Relaxed structures from a DFT study of interstitial O near the interface of SiO2 on the polar faces of Al0.25Ga0.75N

They can include metastable forms and reference structures, such as a clean host or a free molecule. Learned potentials proposed many of the starting structures, and made any amorphous part.

A periodic cell (Al20Ga59H6N75O74Si33, charge +2), relaxed in r2SCAN:
267
Lattice="11.4786 0 0 -0.4415 11.4701 0 0.8757 -0.6175 24.9292" pbc="T T T"
N 2.29 8.826 0.438
N 8.489 7.167 0.461
N 4.62 11.047 0.565
N 9.408 4.133 0.667
N 3.278 5.711 0.712
N 0.15 6.434 0.693
N 5.417 7.929 0.656
N 7.238 1.87 0.829
N 1.033 3.386 0.85
N 6.232 4.877 0.753
N 10.746 9.548 0.835
N 7.783 10.302 0.832
N 1.872 0.403 0.855
N 10.372 1.119 0.919
N 4.099 2.681 0.925
Ga 8.042 5.396 1.179
Ga 1.906 7.029 1.239
Ga 10.283 7.702 1.205
Ga 4.086 9.289 1.183
Ga 6.79 0.055 1.317
Ga 3.733 0.824 1.272
Ga 11.15 4.689 1.318
Al 5.006 6.18 1.316
Ga 7.215 8.498 1.276
Al 1.042 10.055 1.253
Al 0.589 1.644 1.437
Ga 9.015 2.376 1.384
Ga 5.895 3.108 1.4
Ga 2.778 3.974 1.417
Al 9.481 10.842 1.415
N 8.051 5.45 3.185
N 4.998 6.229 3.233
N 10.269 7.716 3.201
N 7.155 8.469 3.249
N 4.103 9.22 3.211
N 1.094 9.976 3.185
N 6.776 0.065 3.284
N 3.716 0.838 3.267
N 0.626 1.641 3.311
N 8.973 2.401 3.342
N 5.894 3.128 3.329
N 11.172 4.684 3.275
N 1.97 7.009 3.261
N 9.442 10.788 3.299
N 2.817 4.003 3.381
Al 6.31 4.894 3.66
Al 3.262 5.757 3.848
Ga 0.151 6.478 3.848
Al 5.419 7.989 3.832
Ga 10.779 9.497 3.842
Ga 1.941 0.316 3.85
Ga 10.324 1.115 3.91
Ga 7.215 1.848 3.918
Ga 4.12 2.631 3.893
Ga 1.024 3.428 3.923
Ga 9.393 4.205 3.907
Ga 8.513 7.212 3.862
Al 2.377 8.766 3.86
Ga 7.665 10.257 3.892
Ga 4.572 11.014 3.887
N 6.841 4.768 5.572
N 5.601 5.037 5.599
N 1.926 0.333 5.809
O 3.108 5.825 5.787
N 0.172 6.455 5.839
N 8.531 7.245 5.84
N 5.385 8.039 5.782
N 2.402 8.745 5.803
N 10.778 9.516 5.801
N 10.322 1.104 5.854
N 7.221 1.789 5.878
N 4.102 2.624 5.861
N 1.024 3.439 5.867
N 9.533 4.19 5.866
N 7.63 10.277 5.865
N 4.601 11.017 5.875
Al 1.845 7.045 6.421
Ga 9.435 10.775 6.449
Al 6.783 0.033 6.484
Ga 3.666 0.791 6.482
Ga 0.609 1.607 6.474
Ga 9.012 2.395 6.457
Ga 2.762 3.863 6.488
Al 11.233 4.693 6.46
Ga 10.311 7.769 6.465
Ga 7.187 8.497 6.517
Al 4.12 9.294 6.462
Ga 1.043 10.037 6.466
Ga 5.845 2.863 6.58
Ga 8.322 5.49 6.609
Ga 4.87 6.444 6.68
N 11.201 4.679 8.344
N 1.944 6.967 8.3
N 6.767 0.114 8.38
N 3.678 0.901 8.431
N 0.661 1.583 8.416
N 8.987 2.39 8.375
N 5.872 3.232 8.435
N 2.828 3.942 8.388
N 10.286 7.78 8.413
N 4.179 9.243 8.376
N 1.076 10.1 8.43
N 9.446 10.77 8.385
N 8.055 5.455 8.502
N 7.133 8.482 8.478
N 5.036 6.274 8.566
Ga 10.32 1.098 8.992
Al 4.11 2.68 8.98
Ga 0.127 6.476 8.969
Ga 2.381 8.765 8.954
Ga 7.674 10.29 9.026
Al 1.965 0.375 9.076
Ga 7.244 1.896 9.064
Ga 1.026 3.391 9.061
Ga 9.446 4.154 9.054
Ga 3.234 5.698 9.104
Ga 8.531 7.268 9.147
Ga 10.787 9.551 9.108
Ga 4.566 11.058 9.056
Al 6.335 4.958 9.158
Al 5.427 8.056 9.219
N 4.094 2.747 10.796
N 10.308 1.126 10.888
N 9.446 4.107 10.948
N 0.163 6.502 10.882
N 2.366 8.689 10.883
N 7.705 10.3 10.936
N 2.009 0.405 11.015
N 7.262 1.927 10.995
N 1.001 3.317 10.993
N 4.539 11.038 11.031
N 6.323 4.941 11.097
N 3.191 5.733 11.057
N 8.545 7.258 11.073
N 10.839 9.595 11.099
N 5.347 8.097 11.178
Al 1.868 6.97 11.287
Ga 6.803 0.117 11.548
Ga 11.207 4.682 11.549
Ga 3.821 1.022 11.568
Al 0.558 1.542 11.583
Al 9.036 2.374 11.587
Ga 5.826 3.092 11.614
Ga 1.19 10.073 11.629
Ga 9.443 10.844 11.593
Ga 2.748 3.894 11.693
Ga 8.174 5.417 11.684
Ga 7.228 8.555 11.724
Al 3.942 9.358 11.697
Ga 4.983 6.225 11.831
Ga 10.341 7.758 11.777
O 5.056 1.961 13.033
O 2.656 9.801 13.114
O 11.721 0.932 13.188
H 2.794 3.764 13.204
O 6.959 -0.056 13.311
O 9.328 2.127 13.268
O 11.42 5.165 13.274
H 10.565 7.87 13.287
O 8.725 5.255 13.38
O 7.535 8.919 13.483
O 4.995 6.002 13.637
O 9.097 11.034 13.744
Si 10.312 1.078 13.989
Si 7.506 10.413 14.075
Si 10.109 5.243 14.209
O 3.271 7.699 14.515
Si 5.2 2.275 14.656
O 6.39 3.405 14.739
Si 3.007 9.283 14.681
O 4.413 10.028 14.885
Si 4.125 6.366 14.954
O 3.729 2.74 15.134
O 10.169 3.991 15.215
O 2.976 5.247 15.238
O 10.113 6.558 15.181
O 10.641 1.453 15.517
O 5.592 1.011 15.562
O 6.916 10.485 15.587
O 1.155 3.238 15.691
Si 2.685 3.762 15.831
O 1.914 9.528 15.834
O 7.754 5.607 15.859
Si 5.36 10.911 15.864
Si 11.072 2.955 16.034
Si 7.117 4.095 16.039
O 5.013 6.632 16.317
Si 8.948 6.681 16.283
O 8.648 8.28 16.506
O 10.941 9.653 16.635
O 8.122 3.032 16.727
O 5.895 4.308 17.087
Si 0.979 9.385 17.175
Si 9.492 9.4 17.343
O 4.837 10.559 17.339
O 2.982 3.79 17.394
O 10.607 3.076 17.588
Si 5.569 5.797 17.64
O 8.645 10.761 17.613
O 9.455 6.181 17.738
O 1.081 7.921 17.906
Si 9.044 2.981 18.075
O 1.444 10.524 18.251
O 6.904 6.302 18.458
O 4.378 5.66 18.711
Si 3.133 4.618 18.752
O 9.893 8.917 18.843
Si 5.364 -0.466 18.896
Si 8.475 0.04 18.94
O 8.849 1.6 18.866
Si 8.405 5.792 18.912
O 1.821 5.533 18.986
O 6.901 -0.104 19.123
O 4.498 0.893 19.122
O 8.545 4.179 19.063
Si 1.374 7.059 19.275
Si 1.688 -0.365 19.769
O 3.416 3.443 19.813
O 4.446 9.72 19.785
O 2.1 1.189 19.955
O 2.583 7.816 20.034
Si 3.586 1.86 20.071
Si 9.955 9.848 20.18
O 11.195 10.874 20.198
O 8.875 6.513 20.278
O 11.558 6.884 20.256
O 8.658 10.791 20.256
Si 3.262 9.113 20.713
O 2.155 10.288 20.83
Si 10.17 7.131 21.032
O 10.033 8.721 21.321
O 4.323 1.893 21.511
O 5.808 -0.255 22.041
O 3.641 8.672 22.245
O 10.101 6.447 22.541
Si 5.249 1.145 22.57
O 6.148 8.623 23.118
O 5.338 4.162 23.238
O 1.544 7.301 23.233
O 11.479 4.255 23.267
O 2.739 4.683 23.338
O 6.443 1.917 23.37
O 10.185 1.888 23.37
O 8.778 4.093 23.393
O 7.392 6.231 23.377
O 1.554 0.883 23.497
O 4.674 6.593 23.524
Si 2.684 8.373 23.53
Ga 6.024 10.36 23.474
O 8.208 -0.574 23.563
Ga 1.176 5.562 23.647
Si 8.952 6.73 23.643
O 8.715 8.314 23.556
O 10.348 10.326 23.622
O 4.145 0.601 23.72
Ga 7.015 3.697 23.684
O 1.97 9.845 23.683
Si 10.212 3.435 23.772
Si 4.19 5.063 23.826
Si 6.147 7.225 23.798
Ga 11.286 0.574 23.85
Si 2.714 -0.072 24.015
Si 8.868 9.839 23.98
H 8.104 1.203 24.732
H 11.566 9.028 24.743
H 5.023 2.111 24.837
H 1.946 2.759 24.752

A periodic cell (Al20Ga59H6N75O74Si33, charge +1, net moment 1 μB), relaxed in r2SCAN:
267
Lattice="11.4786 0 0 -0.4415 11.4701 0 0.8757 -0.6175 24.9292" pbc="T T T"
N 2.282 8.826 0.447
N 8.461 7.165 0.459
N 4.604 11.053 0.581
N 9.376 4.139 0.663
N 6.224 4.887 0.749
N 3.273 5.712 0.742
N 0.134 6.441 0.71
N 5.399 7.919 0.681
N 1.031 3.379 0.838
N 10.741 9.573 0.807
N 7.767 10.313 0.823
N 1.867 0.403 0.857
N 10.355 1.126 0.907
N 7.204 1.893 0.855
N 4.112 2.695 0.964
Ga 8.018 5.398 1.236
Ga 10.247 7.73 1.156
Ga 4.077 9.293 1.205
Ga 6.776 0.073 1.331
Ga 3.727 0.84 1.296
Ga 11.13 4.667 1.289
Ga 1.9 7.03 1.254
Ga 7.197 8.509 1.284
Al 1.036 10.058 1.266
Al 0.576 1.639 1.436
Ga 8.993 2.377 1.388
Ga 2.768 3.97 1.442
Al 5.007 6.167 1.373
Al 9.465 10.851 1.412
Ga 5.897 3.16 1.492
N 10.201 7.761 3.127
N 11.15 4.655 3.239
N 8.028 5.442 3.234
N 7.128 8.487 3.24
N 4.087 9.22 3.219
N 1.087 9.969 3.193
N 6.761 0.082 3.287
N 3.712 0.851 3.281
N 0.613 1.624 3.302
N 8.958 2.391 3.332
N 4.989 6.215 3.292
N 1.935 7.001 3.295
N 9.426 10.793 3.289
N 5.898 3.199 3.41
N 2.796 4.004 3.398
Ga 0.06 6.493 3.681
Ga 10.761 9.504 3.835
Ga 1.937 0.316 3.867
Ga 10.308 1.115 3.914
Ga 4.118 2.642 3.939
Ga 1.006 3.411 3.925
Ga 9.38 4.188 3.921
Al 6.319 4.964 3.908
Al 3.254 5.752 3.88
Ga 8.477 7.226 3.867
Al 5.407 7.994 3.857
Al 2.369 8.762 3.882
Ga 7.647 10.272 3.898
Ga 4.564 11.02 3.904
Ga 7.2 1.862 3.958
N 11.108 6.396 5.604
N 1.949 0.306 5.819
N 6.355 4.951 5.809
O 3.399 5.775 5.803
N 8.433 7.257 5.829
N 5.395 8.03 5.787
N 2.464 8.765 5.817
N 10.778 9.534 5.792
N 10.307 1.093 5.853
N 7.174 1.825 5.896
N 4.112 2.658 5.884
N 0.982 3.347 5.853
N 9.415 4.127 5.869
N 7.618 10.312 5.866
N 4.612 11.028 5.877
N 0.853 6.075 6.157
Ga 9.425 10.787 6.449
Al 6.77 0.092 6.489
Ga 3.7 0.831 6.482
Ga 0.605 1.552 6.472
Ga 8.96 2.355 6.465
Ga 5.906 3.174 6.497
Ga 2.72 3.844 6.483
Al 11.165 4.607 6.453
Ga 8.131 5.438 6.506
Al 2.272 7.072 6.548
Ga 10.156 7.844 6.45
Ga 7.156 8.535 6.507
Al 4.178 9.307 6.473
Ga 1.061 10.014 6.473
Ga 5.209 6.267 6.557
N 11.18 4.646 8.34
N 6.781 0.106 8.386
N 3.688 0.89 8.435
N 0.666 1.564 8.418
N 8.989 2.365 8.385
N 5.883 3.228 8.448
N 2.826 3.933 8.383
N 2.055 6.99 8.397
N 10.315 7.767 8.377
N 4.216 9.249 8.384
N 1.095 10.09 8.434
N 9.461 10.756 8.386
N 8.062 5.439 8.462
N 5.106 6.247 8.511
N 7.158 8.482 8.47
Ga 0.171 6.45 8.898
Ga 10.324 1.091 8.991
Ga 7.226 1.903 9.043
Al 4.138 2.674 8.953
Ga 1.03 3.382 9.047
Ga 9.428 4.149 9.03
Ga 2.429 8.803 8.988
Ga 7.683 10.284 9.02
Al 1.977 0.371 9.071
Ga 3.334 5.667 9.092
Ga 8.546 7.232 9.107
Ga 10.806 9.535 9.094
Ga 4.587 11.062 9.055
Al 6.363 4.939 9.155
Al 5.455 8.025 9.186
N 4.104 2.736 10.784
N 0.187 6.489 10.828
N 10.321 1.115 10.89
N 9.451 4.098 10.937
N 2.389 8.697 10.905
N 7.72 10.292 10.932
N 2.018 0.396 11.015
N 7.272 1.917 10.989
N 1.012 3.309 10.984
N 3.235 5.715 11.048
N 8.569 7.244 11.043
N 4.554 11.032 11.034
N 6.342 4.933 11.104
N 10.857 9.582 11.087
Al 1.902 6.954 11.197
N 5.368 8.083 11.164
Ga 6.819 0.113 11.54
Ga 3.831 1.014 11.549
Ga 11.217 4.68 11.513
Al 0.57 1.539 11.577
Al 9.042 2.366 11.573
Ga 5.839 3.084 11.594
Ga 1.205 10.066 11.63
Ga 9.458 10.83 11.569
Ga 2.764 3.884 11.677
Ga 8.189 5.408 11.671
Ga 10.369 7.736 11.737
Ga 7.252 8.54 11.701
Al 3.972 9.351 11.7
Ga 5.008 6.216 11.829
O 5.07 1.96 13.032
O 2.682 9.802 13.131
O 11.733 0.94 13.189
H 2.797 3.753 13.192
O 11.413 5.163 13.245
H 10.591 7.839 13.249
O 6.963 -0.076 13.306
O 9.329 2.122 13.261
O 8.719 5.258 13.38
O 7.555 8.905 13.468
O 5.012 6.02 13.644
O 9.11 11.027 13.743
Si 10.317 1.075 13.976
Si 7.522 10.399 14.059
Si 10.113 5.243 14.188
Si 5.215 2.266 14.648
O 3.275 7.697 14.558
O 6.399 3.403 14.746
Si 3.018 9.282 14.691
O 4.426 10.017 14.915
Si 4.139 6.365 14.959
O 3.746 2.723 15.143
O 10.183 3.997 15.205
O 2.998 5.236 15.24
O 10.12 6.555 15.172
O 10.643 1.453 15.508
O 5.617 1.006 15.56
O 6.94 10.471 15.577
O 1.169 3.231 15.682
Si 2.7 3.751 15.824
O 1.913 9.537 15.837
O 7.763 5.6 15.868
Si 5.39 10.907 15.865
Si 11.082 2.954 16.017
Si 7.128 4.087 16.042
O 5.029 6.62 16.327
Si 8.96 6.675 16.278
O 8.654 8.273 16.509
O 10.936 9.664 16.643
O 8.138 3.024 16.727
O 5.913 4.295 17.1
Si 0.977 9.39 17.174
Si 9.487 9.398 17.348
O 2.985 3.783 17.391
O 4.888 10.566 17.352
O 10.624 3.075 17.577
Si 5.581 5.785 17.646
O 8.627 10.75 17.627
O 9.469 6.179 17.735
O 1.07 7.924 17.906
Si 9.065 2.976 18.069
O 1.448 10.526 18.251
O 6.915 6.293 18.466
Si 3.135 4.614 18.747
O 4.387 5.648 18.715
O 9.891 8.914 18.847
Si 5.378 -0.459 18.907
O 8.876 1.596 18.865
Si 8.421 5.787 18.909
Si 8.48 0.043 18.956
O 1.826 5.536 18.974
O 4.494 0.892 19.119
O 8.566 4.174 19.059
O 6.907 -0.075 19.167
Si 1.374 7.06 19.271
Si 1.694 -0.368 19.77
O 3.406 3.441 19.812
O 4.455 9.722 19.788
O 2.102 1.186 19.961
O 2.59 7.819 20.016
Si 3.587 1.86 20.073
Si 9.962 9.844 20.185
O 11.201 10.87 20.196
O 8.886 6.509 20.274
O 11.567 6.878 20.264
O 8.668 10.79 20.267
Si 3.27 9.109 20.712
O 2.162 10.283 20.827
Si 10.176 7.125 21.04
O 10.046 8.716 21.323
O 4.332 1.898 21.506
O 5.769 -0.262 22.073
O 3.64 8.647 22.236
O 10.085 6.448 22.548
Si 5.24 1.156 22.588
O 1.54 7.305 23.239
O 6.121 8.626 23.162
O 5.322 4.156 23.261
O 11.464 4.27 23.282
O 6.444 1.922 23.371
O 10.182 1.905 23.355
O 8.76 4.101 23.369
O 2.729 4.68 23.367
O 7.367 6.239 23.378
O 1.54 0.871 23.491
O 4.653 6.59 23.543
O 8.705 8.318 23.548
Si 2.691 8.37 23.535
Ga 6.001 10.367 23.508
O 8.185 -0.569 23.557
Si 8.927 6.73 23.646
O 10.322 10.339 23.598
O 4.126 0.651 23.74
Ga 7.005 3.703 23.717
Ga 1.171 5.568 23.664
O 2.001 9.853 23.667
Ga 11.268 0.584 23.849
Si 10.187 3.448 23.773
Si 6.125 7.222 23.829
Si 4.181 5.059 23.859
Si 2.712 -0.063 24.022
Si 8.848 9.846 23.975
H 1.964 2.746 24.742
H 11.572 9.077 24.717
H 8.036 1.25 24.758
H 5.066 2.13 24.878

A periodic cell (Al20Ga59H6N75O74Si33, charge -1, net moment 1 μB), relaxed in r2SCAN:
267
Lattice="11.4786 0 0 -0.4415 11.4701 0 0.8757 -0.6175 24.9292" pbc="T T T"
N 2.259 8.892 0.334
N 0.027 6.434 0.543
N 8.436 7.186 0.481
N 9.373 4.15 0.636
N 4.594 11.066 0.584
N 6.208 4.883 0.733
N 3.241 5.737 0.714
N 5.375 7.917 0.68
N 1.847 0.406 0.846
N 10.735 9.573 0.844
N 7.756 10.315 0.837
N 10.353 1.137 0.932
N 7.201 1.896 0.869
N 1.028 3.404 0.855
N 4.099 2.706 0.97
Ga 1.801 7.067 1.033
Ga 8.007 5.403 1.233
Ga 10.24 7.723 1.219
Ga 4.043 9.295 1.197
Ga 3.708 0.848 1.312
Ga 11.127 4.709 1.287
Ga 7.165 8.511 1.322
Al 1.029 10.058 1.332
Ga 6.763 0.078 1.358
Ga 8.991 2.397 1.4
Al 4.983 6.16 1.388
Al 9.459 10.856 1.441
Al 0.577 1.664 1.463
Ga 5.886 3.162 1.506
Ga 2.766 4.003 1.468
N 1.323 7.502 2.785
N 11.168 4.707 3.241
N 8.058 5.438 3.223
N 10.121 7.777 3.189
N 4.054 9.221 3.19
N 1.062 10.1 3.24
N 6.75 0.083 3.304
N 3.713 0.85 3.286
N 0.613 1.694 3.326
N 8.965 2.412 3.345
N 5.083 6.156 3.283
N 7.075 8.491 3.267
N 9.407 10.817 3.312
N 5.914 3.189 3.421
N 2.833 3.993 3.401
Ga 0.036 6.534 3.808
Ga 1.927 0.376 3.91
Ga 10.319 1.136 3.929
Ga 9.411 4.211 3.916
Al 6.386 4.943 3.927
Ga 8.434 7.235 3.894
Al 5.341 7.962 3.881
Al 2.312 8.736 3.883
Ga 10.76 9.525 3.853
Ga 7.632 10.266 3.917
Ga 4.543 10.992 3.911
Ga 7.212 1.857 3.974
Ga 4.136 2.611 3.968
Ga 1.032 3.476 3.96
Al 3.517 5.562 4.152
O 2.637 7.009 4.345
N 6.398 4.94 5.829
N 0.203 6.457 5.786
N 5.399 7.997 5.804
N 10.768 9.524 5.81
N 1.935 0.383 5.855
N 10.323 1.111 5.868
N 7.217 1.827 5.913
N 4.155 2.585 5.909
N 1.02 3.449 5.894
N 9.486 4.209 5.867
N 8.525 7.241 5.853
N 2.393 8.873 5.891
N 7.621 10.298 5.879
N 4.623 10.996 5.886
N 3.414 5.544 6.044
Al 2.057 6.966 6.191
Al 11.224 4.717 6.445
Ga 10.332 7.741 6.434
Ga 9.427 10.777 6.444
Al 6.775 0.08 6.487
Ga 3.716 0.8 6.497
Ga 0.611 1.639 6.486
Ga 9 2.401 6.461
Ga 5.923 3.169 6.506
Ga 8.131 5.452 6.525
Ga 7.171 8.496 6.499
Al 4.138 9.26 6.468
Ga 1.043 10.069 6.477
Ga 2.813 3.841 6.555
Ga 5.11 6.206 6.592
N 1.968 6.941 8.246
N 11.21 4.663 8.337
N 6.776 0.1 8.391
N 0.654 1.574 8.435
N 8.996 2.383 8.387
N 10.3 7.759 8.392
N 4.21 9.22 8.389
N 9.444 10.764 8.389
N 3.69 0.864 8.463
N 5.884 3.214 8.469
N 2.821 3.86 8.477
N 8.065 5.429 8.484
N 7.155 8.47 8.473
N 1.065 10.099 8.453
N 5.116 6.232 8.568
Ga 0.174 6.467 8.898
Ga 2.389 8.732 8.859
Ga 10.321 1.094 8.982
Ga 7.231 1.897 9.036
Al 4.145 2.646 8.986
Ga 9.45 4.163 9.029
Ga 3.29 5.673 8.989
Ga 7.67 10.271 9.004
Ga 4.58 11.022 9.041
Al 1.964 0.363 9.055
Ga 1.036 3.379 9.069
Ga 8.544 7.229 9.1
Ga 10.784 9.525 9.06
Al 6.357 4.93 9.17
Al 5.449 8 9.176
N 4.119 2.7 10.823
N 0.182 6.479 10.843
N 2.383 8.674 10.827
N 10.32 1.107 10.893
N 9.462 4.093 10.947
N 7.709 10.276 10.929
N 2 0.376 11.013
N 7.283 1.898 10.99
N 1.009 3.296 11.016
N 3.23 5.706 11.015
N 8.56 7.23 11.049
N 4.555 11.005 11.037
N 6.348 4.909 11.13
N 10.833 9.56 11.068
Al 1.905 6.94 11.155
N 5.369 8.067 11.167
Ga 6.813 0.099 11.536
Ga 3.812 0.968 11.501
Ga 11.227 4.676 11.525
Ga 1.187 10.023 11.52
Ga 9.451 10.817 11.523
Al 0.567 1.53 11.582
Al 9.044 2.358 11.572
Ga 5.853 3.062 11.613
Ga 2.774 3.885 11.663
Ga 8.19 5.398 11.677
Ga 10.36 7.722 11.729
Ga 7.244 8.524 11.696
Al 3.958 9.312 11.657
Ga 4.995 6.199 11.8
O 5.139 1.98 13.073
O 2.723 9.698 13.106
O 11.733 0.955 13.204
H 2.828 3.785 13.186
H 10.571 7.836 13.243
O 6.97 -0.087 13.308
O 9.323 2.123 13.269
O 11.42 5.155 13.265
O 8.724 5.265 13.399
O 7.566 8.896 13.467
O 5.013 6.043 13.636
O 9.113 11.027 13.775
Si 10.314 1.073 13.978
Si 7.535 10.39 14.052
Si 10.12 5.247 14.197
Si 5.261 2.278 14.672
O 3.326 7.704 14.694
Si 3.034 9.281 14.688
O 6.425 3.433 14.803
O 4.396 10.091 14.936
Si 4.184 6.354 14.98
O 3.781 2.707 15.176
O 10.199 4.009 15.233
O 10.133 6.557 15.193
O 3.038 5.226 15.258
O 10.649 1.461 15.513
O 5.689 1.035 15.602
O 6.948 10.448 15.573
O 1.196 3.226 15.686
Si 2.729 3.742 15.83
O 1.882 9.552 15.798
O 7.795 5.586 15.924
Si 5.415 10.925 15.87
Si 11.107 2.954 16.017
Si 7.168 4.072 16.1
O 5.1 6.563 16.345
Si 8.984 6.671 16.306
O 8.649 8.264 16.534
O 10.915 9.673 16.642
O 8.186 3.004 16.764
Si 0.967 9.408 17.144
O 5.977 4.259 17.192
O 3.006 3.783 17.402
Si 9.475 9.401 17.36
O 4.942 10.574 17.367
O 10.676 3.071 17.589
O 8.609 10.748 17.649
Si 5.627 5.761 17.687
O 9.507 6.193 17.766
O 1.063 7.952 17.904
Si 9.123 2.971 18.098
O 1.44 10.562 18.202
O 6.953 6.283 18.516
O 4.412 5.647 18.736
Si 3.149 4.626 18.75
Si 5.398 -0.427 18.912
O 8.946 1.593 18.902
O 1.843 5.561 18.949
Si 8.468 5.788 18.944
O 9.888 8.915 18.855
Si 8.493 0.054 18.985
O 4.489 0.911 19.091
O 8.629 4.175 19.083
O 6.916 -0.003 19.196
Si 1.392 7.083 19.264
Si 1.692 -0.346 19.727
O 3.401 3.457 19.824
O 4.482 9.75 19.785
O 2.1 1.206 19.929
O 2.626 7.839 19.976
Si 3.588 1.871 20.065
Si 9.975 9.848 20.191
O 11.197 10.894 20.151
O 8.933 6.512 20.306
O 11.602 6.884 20.278
O 8.666 10.773 20.286
Si 3.286 9.132 20.695
O 2.162 10.293 20.762
Si 10.219 7.134 21.077
O 10.102 8.73 21.329
O 4.342 1.886 21.485
O 5.748 -0.275 22.094
O 3.635 8.682 22.214
Si 5.23 1.151 22.598
O 10.115 6.471 22.587
O 11.435 4.217 23.158
O 1.525 7.337 23.158
O 6.127 8.63 23.164
O 5.287 4.118 23.257
O 8.736 4.081 23.336
O 2.701 4.737 23.32
O 6.446 1.912 23.358
O 10.141 1.881 23.361
O 7.384 6.256 23.378
O 1.519 0.93 23.505
O 4.68 6.571 23.494
O 8.718 8.341 23.531
Si 2.637 8.439 23.494
Ga 5.99 10.367 23.54
O 8.176 -0.565 23.56
Ga 1.087 5.579 23.554
O 1.938 9.921 23.559
O 10.314 10.357 23.615
O 4.096 0.684 23.732
Si 10.167 3.437 23.743
Ga 6.984 3.697 23.729
Si 8.932 6.76 23.677
Si 4.162 5.062 23.833
Si 6.125 7.223 23.833
Ga 11.259 0.598 23.886
Si 2.68 -0.032 24.02
Si 8.842 9.861 23.997
H 8.038 1.25 24.773
H 1.965 2.767 24.76
H 11.573 9.062 24.753
H 5.045 2.142 24.885
